Formula, Space group, Case, Theory, Result
Al6Cu2AgCo, P3m1, -0.8% uniaxial strain along [0001], SevenNet-l3i5 (machine-learned potential), total energy per atom referenced to zero strain 0.307 meV atom⁻¹; uniaxial tensile stress (negative in compression) -0.815 GPa
In2GeSiO7, Cm, +2% uniaxial strain along [010], SevenNet-l3i5 (machine-learned potential), total energy per atom referenced to zero strain 1.744 meV atom⁻¹; uniaxial tensile stress (negative in compression) 2.179 GPa
GaAl4PAs4, R3m, "+2% biaxial strain in the (0001) plane, other dimensions held", GFN1-xTB (tight binding), total energy per atom referenced to zero strain 8.100 meV atom⁻¹; mean biaxial stress (tension positive) 2.805 GPa
MgZn3O4, Cm, +3% biaxial strain in the (001) plane, rigid-ion Morse (force field), total energy per atom referenced to zero strain 10.07 meV atom⁻¹; mean biaxial stress (tension positive) 4.490 GPa
HgCdAsBr, R3m, -1.2% uniaxial strain along [0001], r²SCAN, total energy per atom referenced to zero strain 0.656 meV atom⁻¹; uniaxial tensile stress (negative in compression) -0.549 GPa
HfAl2SrO6, Imm2, +0.8% biaxial strain in the (001) plane, MACE-MPA-0 (machine-learned potential), total energy per atom referenced to zero strain 1.283 meV atom⁻¹; mean biaxial stress (tension positive) 2.390 GPa
Bi2Se3 (bismuth triselenide), Pnma, -4.5% biaxial strain in the (010) plane, GFN1-xTB (tight binding), total energy per atom referenced to zero strain 32.62 meV atom⁻¹; mean biaxial stress (tension positive) -4.662 GPa
Sc2GeSiO7, Cm, -3% biaxial strain in the (001) plane, rigid-ion Morse (force field), total energy per atom referenced to zero strain 15.24 meV atom⁻¹; mean biaxial stress (tension positive) -6.966 GPa
GeBr4, P-43m, +1.5% biaxial strain in the (001) plane, SevenNet-0+D3(BJ) (machine-learned potential), total energy per atom referenced to zero strain 0.394 meV atom⁻¹; mean biaxial stress (tension positive) 0.117 GPa
NiPdCoMn, Pmm2, -1% biaxial strain in the (001) plane, MACE-MPA-0 (machine-learned potential), total energy per atom referenced to zero strain 2.641 meV atom⁻¹; mean biaxial stress (tension positive) -3.283 GPa
KAuO2 (potassium aurate(III)), Cmcm, +2% uniaxial strain along [001], MACE-MPA-0 (machine-learned potential), total energy per atom referenced to zero strain 3.448 meV atom⁻¹; uniaxial tensile stress (negative in compression) 2.675 GPa
SnHfSi2O8, I-4m2, -0.5% uniaxial strain along [001], MACE-MPA-0 (machine-learned potential), total energy per atom referenced to zero strain 0.303 meV atom⁻¹; uniaxial tensile stress (negative in compression) -1.770 GPa